Crystal, System, Method, Remark, Result
Al(C₂H₅)I₂* → Al(C₂H₅)I* + I* on the Al-terminated D0₂₃ ZrAl₃(110) surface, -, r2SCAN+rVV10//rev-vdW-DF2, this method puts whole depositions too far uphill, ΔrE for separately adsorbed species -0.26 eV
hydroxylated m-HfO₂(1̄11) with terminal and bridging OH coverages of 2.3 and 2.3 nm⁻², "surface O atom (bonded to 2 H and Hf; 0.2 Å above the adsorbate-free surface's top heavy atom) beside intact adsorbed Co(CO)3(NO), surface coverage 0.76 nm⁻²", PBEsol ΔSCF on r2SCAN+rVV10 geometries, "its lab check passed, but had no case like this; a bond of the surface opens", "O 1s core ionization energy (relative to the vacuum level of the surface with no adsorbate, calibrated using one experimental peak) 539.59 eV; oxygen 1s core-electron binding energy shift (ΔCEBE) from the same level in the substrate 4.24 eV"
ruthenium (0001) bearing a complete H adlayer in the fcc positions, "surface Ru atom (bonded to 2 H and 9 Ru, and to C of the adsorbate; 0.1 Å above the adsorbate-free surface's top heavy atom) beside intact adsorbed CF2, surface coverage 0.99 nm⁻²", r2SCAN+rVV10, "at best metastable, as a reacted form is lower; a bond of the surface opens", shortest Ru-H bond distance 1.81 Å; Ru-H bond length (max) 1.83 Å; d_min(Ru–Ru) 2.64 Å; d_max(Ru–Ru) 2.78 Å; interatomic distance of the Ru-C bond (substrate to adsorbate) 2.05 Å
Ta₂O₅ (amorphous), "reaction Ta-O + H2S → Ta-SH + H-O of one molecule with one Ta-O bond, site selected for a low-lying product state, Ta–O distance 1.94 Å, first shell of 6 O for the attacked Ta and 2 Ta for the leaving O, Ta–O–Ta = 133°", PBE0-D3(BJ) on r2SCAN+rVV10 geometries, a learned potential made the glass; the attacked bond doesn't fully break; a higher saddle may lie on the way, computed gamma-point energy gap of the simulation cell at the TS geometry 4.66 eV
orthorhombic (Pca2_1) HfO₂(001) ferroelectric capacitor with Ti-terminated TiN(111) electrodes at zero bias, "8 cation planes thick, rock-salt TiN strained to fit the film, abrupt single-domain model, polarization counted from cubic fluorite, with 1/2 O removed and 1/2 N added for each outermost cation at its top interface, polarized away from the top interface", PBEsol on r2SCAN+rVV10 geometries, not checked against measurements, "shift in the top-electrode electron injection barrier, referenced to the stoichiometric interface 0.38 eV"
F⁻-induced In–N bond scission in the InN model cluster In(NH₂)₂(NH₃)-NHIn(NH₂)₂(NH₃) in water, "3 additional explicit water molecules, 1 M etchant, pathway in which the metal first binds the incoming group", ωB97M-V/SMD//B3LYP-D4, "this method missed its lab check; includes the metal's uptake of water; the metal may hold too few waters; forms with a further bridge, which can be much lower, were left out", "Gibbs free energy of association of the separated reactants into the reactant complex at 25 °C -106.5 kJ mol⁻¹; relative Gibbs energy of TS1 (In-F formation, 25 °C, separated reactants taken as zero) -67.1 kJ mol⁻¹; relative free energy of the pre-cleavage intermediate carrying a new non-aqua ligand on the metal (25 °C, sum of isolated reactants set to zero) -89.9 kJ mol⁻¹; G_rel(TS2) at 25 °C (In–N bond rupture, isolated reactants = 0) -63.2 kJ mol⁻¹; free energy of the product complex with respect to the isolated reactants at 25 °C -77.0 kJ mol⁻¹"
pristine Si(001)(2×1), "band of the Ge-H stretch of GeH2 bonded to C and Si (the lower in wavenumber of 2 such; one mode per cell) at the reacting site after the step GeH3CH3(g) → GeH2CH3* + H* (at the two atoms of one dimer (bare Si and bare Si)), 2.4 nm² per periodic cell", r2SCAN+rVV10, the product may have lower forms, band position (harmonic approximation) 2089 cm^-1; anharmonic frequency (Morse estimate) 2009 cm^-1; harmonic vibrational frequency upon H-to-D isotopic substitution 1485 cm^-1
"aniline adsorbed on Ge(111), with one Cl on each top Ge atom", molecularly adsorbed at 0.80 per nm², ωB97M-V//r2SCAN+rVV10, not checked against measurements, binding energy to the surface (negative if bound) -0.40 eV